First-principles data

rev-vdW-DF2 gives W2SnS6 (P3m1) an average DOS within approximately ±0.2 eV of the Fermi level of 0.088 states/eV per atom. Measurements on RuO2 (P42/mnm) find a band gap of 0 eV (rutile, metallic, no gap). optB88-vdW gives tetragonal ruthenium dioxide (No. 136) a calculated band gap of 0.00 eV.